| Crystal | Space group | Case | Functional | γ_surf [J/m^2] |
|---|---|---|---|---|
| 6H-ZnS | P63mc | (10-10) surface, 7.8 Å film | PET-OMAD-S (machine-learned potential) | 0.86 |
| HfTa2C3 | P-3m1 | (10-10) surface, 8.3 Å film | GGA-PBEsol | 4.08 |